Simulation summary

Task: estimate the RPBE on r²SCAN geometries result for the Ga recoil in GaSb [F-43m] (4-fold coordinated by Sb, 144 atoms in the cell, 0 K, knock-on direction ≈3° from [-1-1-1] and 68° from an outward bond vector, Sb atom 4.5 Å ahead and 2.3 Å off that line, one run with recoil energy 6.31 eV) (remark: not checked against measurements).
Answer: max. PE over trajectory frames (perfect lattice taken as zero) 4.27 eV

Q: What does RPBE give for an ordered alloy formed by replacing 1 out of every 8 P atoms with Bi in InP [F-43m] (F-43m In8P7Bi cell, zero net charge, (111)[11-2] shear deformation with all other strains free to relax) (remark: not checked against measurements; earlier instabilities weren't tested)?
A: The theoretical strength in shear τth (first local maximum of the Cauchy stress) is 3.19 GPa, the critical engineering shear strain at the stress peak is 28 % and the relative change in theoretical shear strength compared with the undoped material is -27.7 %.

Q: What does ωB97M-V/SMD//B3LYP-D4 give for HF-mediated Si–Ge bond scission in the SiGe model cluster SiH2(GeH3)-GeH3 in water (1 additional explicit water molecule(s), etchant 1 mol/L, associative pathway) (remark: this method missed its lab check)?
A: The electronic energy of the reactant complex relative to the isolated reactants is -13.5 kJ/mol, the adduct-intermediate electronic energy measured from the reactants at infinite separation is 83.0 kJ/mol and the electronic energy ΔEel of the second TS (H transfer with rupture of the Si–Ge bond) referenced to the infinitely separated reactants is 90.5 kJ/mol.

Task: estimate the RPBE//rev-vdW-DF2 result for SiH3N(CH3)2* → N(CH3)2* + SiH3* on I-precovered, Si-terminated NbSi2(10-12) (5.2 I/nm²) (in-plane cell area 1.53 nm²) (remark: the layer rearranges into a higher form than its reference, and a lower one may exist; it binds differently on the clean surface; further bonds break past the saddle).
Answer: ΔEa,app (covered − clean), with gas-phase reference states 2.49 eV

Q: What does HSE06 give for a N–N defect pair (NO–NO) in zircon (ZrSiO4) (charge -1, spin 1/2, about C1 symmetry, nucleus: Zr with 2 N at 2.04 to 2.26 Å and 6 O at 2.17 to 2.38 Å, 2.26 Å from the atom with the most spin) (remark: this charge is never the stable one; the isotropic part lacks core polarization)?
A: The ⁹¹Zr dipolar hyperfine term T (A∥ = a_iso + 2T) is 0.50 MHz.

Q: What does PBEsol give for a single W adatom on Ti(0001) under 3% of biaxial tension (remark: the same calculation in r2SCAN+rVV10 missed its lab check on metal adatoms; functionals disagree on its spin)?
A: The adsorption energy referenced to the isolated gas-phase atom (negative if bound) is -6.767 eV.

Task: estimate the DD-PBE0 on HSE06 geometries result for a N–Ti defect pair (NC–TiSi) in 4H-SiC (4H polytype, charge 0, spin 1/2, on the hexagonal site of C and the quasi-cubic site of Si, about Cs symmetry, nucleus: Ti with 3 C at 2.01 to 2.13 Å and 1 N at 2.11 Å, part of the defect and with the most spin) (remark: transition-metal guests' couplings missed their lab check; the orbital term is left out, and may be large).
Answer: ⁴⁷Ti anisotropic hyperfine coupling b (A∥ = a + 2b) 12.2 MHz

Task: estimate the rev-vdW-DF2 result for the band of the symmetric C-H stretch of CH3 bonded to Si (3 modes per cell) at the reacting site before the step O-SiMe3* + AlCl3 → O-AlCl2* + SiMe3Cl (earlier: SiMe3(NMe2) binds at O-H and loses NMe2 as HNMe2) on α-cristobalite SiO2(101) with a single-silanol density of 4.9 nm⁻² (in-plane cell area of 1.6 nm²).
Answer: avg. bond length (stretching bonds) 1.103 Å

Task: estimate the HSE06 on r²SCAN geometries result for an O atom (neighbours Ga at 1.89 Å (which has 4 O), In at 2.14 Å (5 O), In at 2.15 Å (5 O); 2.33 Å from the defect) at an O vacancy with one H 3.7 Å away (charge -1; as H on metal; the missing O was bonded to 1 In, 1 Ga and 1 Zn; the metals nearest to the vacant site are In at 2.2 Å, In at 2.6 Å, Ga at 3.3 Å, Zn at 3.6 Å and Ga at 3.8 Å) in amorphous In-Ga-Zn-O (In:Ga:Zn = 2:1:1) (remark: such values missed their lab check; a learned potential made the glass; it may ionize in a larger cell; metals trap two of the electrons, and in HSE06 such forms are almost never as stable as charge +1; includes a lasting rearrangement of the glass).
Answer: ¹⁷O quadrupole coupling C_Q (eQV_zz/h) 6.15 MHz and quadrupole asymmetry parameter η 0.43

Task: estimate the rev-vdW-DF2 result for the reaction SiCl4* → SiCl3* + Cl* on Ni/Si-terminated NiSi(111) precovered with 1.9 (Cp) per nm² (in-plane cell area 1.54 nm²) (remark: this method missed its lab check on clean surfaces' barriers; the saddle is mainly another motion than the bond's breaking; the clean surface's cell may differ in width).
Answer: ΔEa,app (covered − clean), with gas-phase reference states -0.19 eV

Task: estimate the r2SCAN result for diffusion of the pair of substitutional P and a vacancy on Co sites along the Σ5 (310)[001] symmetric tilt grain boundary in fluorite CoSi2 (remark: not checked against measurements; the defect's lowest form includes an antisite, and might come apart; a path might leave an antisite behind; a lower path may exist).
Answer: migration energy along [001] 4.42 eV, migration energy along [1-30] 5.15 eV, migration barrier along the easiest direction, referenced to bulk 2.14 eV and migration barrier in the easiest direction minus the bulk's, plus the segregation energy -0.82 eV

Q: What does r²SCAN on r²SCAN+rVV10 geometries give for a C atom (bonded to 2 H, N and C; one of 4 alike) of intact adsorbed Hf(NEtMe)4 on bare Al(111) (coverage 0.69 per nm²)?
A: The net Bader charge of the carbon atom in the ground state is 0.33 e, the q_Bader(C) with the core hole (hole charge included) is -0.76 e, the increase in the adsorbate's Bader electron population with the core hole (an overestimate of the charge transfer) is 0.48 and the max–min spread in initial-state C 1s chemical shifts among like atoms is 0.38 eV.

Task: estimate the RPBE//rev-vdW-DF2 result for cyclo[CCCH2CH2CCCHCH]_ads → cyclo[CCCH2CHCCCHCH]_ads + H_ads at the iridium (100) surface (remark: not checked against measurements).
Answer: energy of reaction with all species adsorbed separately 0.04 eV

Task: estimate the TASK on r²SCAN geometries result for SiGe (F-43m) with Mg on 3.12% of the Ge sites (7.3×10²⁰ cm⁻³) (ordered alloy, periodic array of neutral dopants, at the undoped r2SCAN lattice, no spin-orbit coupling) (remark: not checked against measurements; its carriers are neither clearly free nor bound).
Answer: total moment μ_tot per dopant 1.18 Bohr magnetons, μ(Mg) 0.04 Bohr magnetons and magnetic moment on the nearest neighbors of Mg 0.25 Bohr magnetons

Task: estimate the r²SCAN+rVV10 result for monolayer MoS2 with 2.9 S atoms per nm² each replaced by 2 O (surface area of 1.40 nm² per cell) (remark: a rebuilt layer, which a real surface needn't reach; from a provisional projection; this coverage is unstable against its neighbours, or a lower structure was missed).
Answer: average O-Mo ICOHP for added O bonded to 3 Mo (at least one of them more than 0.6 Å above the O) -3.85 eV and mean ICOBI bond order of O–Mo bonds for an added O atom bound to 3 Mo with at least one of them over 0.6 Å higher than itself 0.54

Q: What does optB88-vdW//rev-vdW-DF2 give for H2 adsorbed on Mo(110) precovered with 1.7 PhMe per nm² (in-plane cell area 1.75 nm²) (remark: the same calculation in rev-vdW-DF2 missed its lab check on clean surfaces; the search may have missed a lower arrangement of the layer)?
A: The binding energy to the surface (negative if bound) is -0.30 eV.

Task: estimate the HSE06 result for Ru incorporated on the Ti sublattice (RuTi) in rutile TiO2 [P42/mnm] (total spin moment of 3 μB in the +1 charge state and 2 μB in the 0 charge state, with a metastable structure in the +1 charge state) (remark: depends on the cell's size; such energies were too low in their lab check).
Answer: Eem for electron capture at q = +1 (vertical, if radiative) 0.98 eV and vertical optical ionization energy, electron to the conduction band, initial charge state 0 2.69 eV

Task: estimate the LC-ωPBE-D3(BJ)/SMD//B3LYP-D4 result for the aqueous cleavage of the Si-O bond of Si-OH at a corner of the cube Si8O12, whose other corners bear H (a cluster model of SiO2) by HF2⁻ (3 further explicit waters, etchant at 1 mol/L, associative path) (remark: this method missed its lab check).
Answer: Gibbs free energy of the reactant complex relative to the separated reactants at 25 °C 26.0 kJ/mol, relative Gibbs energy of TS1 (Si-F formation, 25 °C, separated reactants taken as zero) 59.0 kJ/mol, free-energy difference at 25 °C (first intermediate, an adduct, minus separated reactants) 41.4 kJ/mol, Gibbs free energy of TS2 (2 H transfers) relative to the separated reactants at 25 °C 60.2 kJ/mol, Gibbs free energy of the second intermediate (adduct) relative to the separated reactants at 25 °C 49.4 kJ/mol and G(TS3, Si-O breaking) − ΣG(isolated reactants) at 25 °C 62.3 kJ/mol

Task: estimate the B3LYP-D4/C-PCM result for the first intermediate (INT1) of the F⁻-induced Si-Si bond cleavage in SiH2(SiH3)-SiH3 (silicon cluster model) in water (4 further explicit waters, etchant at 1 mol/L, associative path; at this point: adduct).
Answer: length of the Si–Si bond to the leaving group 2.344 Å, Si-F bond length (entering group) 1.900 Å and angle between the newly formed bond and the leaving-group bond 92 °

Q: What does r2SCAN give for F on O's site next to Si on Y's site in cubic Y2O3 [Ia-3] (charge +2, C1 symmetry)?
A: The interatomic distance d_Si–O from the defect Si, averaged over 4 adjacent O atoms is 1.686 Å, the interatomic distance d_F–Y from the defect F, averaged over 3 adjacent Y atoms is 2.273 Å and the net spin magnetic moment is 0 Bohr magnetons.

Task: estimate the RPBE//rev-vdW-DF2 result for the reaction AlH3(N(CH3)3)* → AlH2(N(CH3)3)* + H* on Al-terminated γ-TiAl(110) precovered with 3.7 N(CH3)2 per nm² (in-plane cell area 1.37 nm²) (remark: the layer rearranges into a higher form than its reference, and a lower one may exist; an adsorbed state may be short-lived; the reactant is unbound in this method, so this means little).
Answer: barrier height from the adsorbed reactant to the transition state 0.04 eV

Task: estimate the HSE06 on r²SCAN geometries result for an O atom (neighbours Ga at 1.85 Å (which has 4 O), In at 2.12 Å (5 O), In at 2.12 Å (4 O); 3.14 Å from the defect) at an O vacancy holding one H (charge +1; as H on metal; the missing O was bonded to 2 In and 1 Ga; nearest metals Ga at 1.9 Å, In at 2.3 Å, In at 2.3 Å, Zn at 3.0 Å and In at 3.7 Å) in amorphous In-Ga-Zn-O (In:Ga:Zn = 1:2:1) (remark: such values missed their lab check; a learned potential made the glass).
Answer: ¹⁷O quadrupole coupling C_Q (eQV_zz/h) 6.55 MHz and quadrupole asymmetry parameter η 0.11

Task: estimate the harmonic transition-state theory on optB88-vdW//rev-vdW-DF2 result for Al(CH3)3(a) → Al(CH3)2(a) + CH3(a) on Al-terminated Al3Ti(110) with 3.6 adsorbed N(CH3)2 per nm² (in-plane cell area 1.4 nm²) (remark: the same calculation in rev-vdW-DF2 missed its lab check on clean surfaces' barriers; the layer rearranges into a higher form than its reference, and a lower one may exist; an adsorbed state may be short-lived; the barrier may be far too high, as the top wasn't joined to the reactant; no saddle, as the path falls straight to the products; further bonds break past the saddle).
Answer: base-10 logarithm of the per-site reverse rate constant in s⁻¹ at 300 °C and unit coverages 3.5

Task: estimate the DD-r²SCAN result for a N interstitial defect (N_i) in cubic In2O3 (net spin moment: 0 μB for charge +3, 1 μB for charge +2) (remark: other motions may carry the capture; such barriers missed their lab check, and real ones can be far lower).
Answer: Eb (Marcus), electron capture, q = +3 0.09 eV

Task: estimate the r2SCAN result for Bi on S's site in zinc-blende ZnS [F-43m].
Answer: Bader charge of the Bi atom in charge state +2 0.21 e, Bader charge of the Bi atom in charge state +1 -0.09 e, Bader charge of the Bi atom in charge state 0 -0.36 e and Bader charge of the Bi atom in charge state -1 -0.60 e

Q: What does r2SCAN give for the zinc blende polymorph of ZnO with an anion-site Se fraction of 2.08% (fully relaxed Zn48O47Se supercell) (remark: not checked against measurements)?
A: The lattice constant a is 4.574 Å.

Task: estimate the r2SCAN result for an O atom (bonded to 2 Ga and 1 Zn at 1.82 to 1.97 Å) (the higher in coupling of 2 such) in a-GaZnO (Ga:Zn = 5:1) (defect-free quenched configuration #4) (remark: such values missed their lab check; a learned potential made the glass).
Answer: ¹⁷O quadrupole coupling C_Q (eQV_zz/h) 5.80 MHz and quadrupole asymmetry parameter η 0.39

Task: estimate the r²SCAN+rVV10 result for the reaction Si-O + H2 → Si-H + H-O of one molecule with one Si-O bond in Hf2Si2O5N2 (amorphous) (at one 1.59 Å bond picked as typical, with the attacked Si bonded to 2 O and 2 N, and the leaving O to 1 Si and 1 Hf at an angle of 171° to the bond) (remark: barely checked against measurements; a learned potential made the glass; other bonds change too; probably about 0.2 eV too low, to judge by coupled cluster on molecules; the search is unsure in glasses with a metal; the attacked bond doesn't fully break).
Answer: transition state energy ETS (referenced to the free gas and pristine glass) 2.39 eV and Ea (from the molecule's lowest state next to the bond) 2.68 eV

Q: What does HSE06 at r²SCAN's lattice give for a B–Be defect pair (B_Ga–Be_i) in α-GaN (charge 0, C1 but nearly Cs symmetry, local vibrational mode: the 3rd highest of 13)?
A: The ω_harm is 940 1/cm.

Q: What does rev-vdW-DF2//r²SCAN+rVV10 give for N2H4 on hydroxylated β-Ga2O3(010) with 5.8 nm⁻² terminal and 5.8 nm⁻² bridging OH (molecular adsorption, coverage 0.73 nm⁻²) (remark: not checked against measurements)?
A: The ΔE_ads (negative means binding) is -1.36 eV.

Q: What does r2SCAN give for a Zn atom (bonded to 3 O and 1 H; to 3 O without the defect; 2.08 Å from the defect) at an O vacancy holding two H (charge 0; as two H on metals; the missing O was bonded to 4 Zn; nearest metals Zn at 1.9 Å, Zn at 1.9 Å, Zn at 1.9 Å, Zn at 2.2 Å and Ga at 3.5 Å) in amorphous In-Ga-Zn-O (In:Ga:Zn = 5:1:6) (remark: not checked against measurements; a learned potential made the glass; with the core hole its sign may differ)?
A: The initial-state chemical shift of the Zn 1s binding energy from its mean in the defect-free film is 0.46 eV and the Zn 1s binding energy shift without final-state effects, relative to the same atom in the absence of the defect is -0.38 eV.

Q: What does r²SCAN+rVV10 give for a Cl atom (bonded to Hf of the surface) of reacted SiMe2Cl2 (split into C2H6ClSi (on O) and Cl (on Hf)) on OH-terminated amorphous HfO2 (6.7 OH nm⁻²) (surface coverage 0.84 nm⁻²) (remark: one small patch, and a learned potential made the glass; other products may be lower)?
A: The Cl–Hf bond length to the surface is 2.53 Å and the height z (z = 0 at the top heavy atom of the adsorbate-free surface) is 0.8 Å.